DFT results

## orthorhombic CaBi2Ta2O9
HSE06 hybrid DFT results
calculated energy gap: 4.27 eV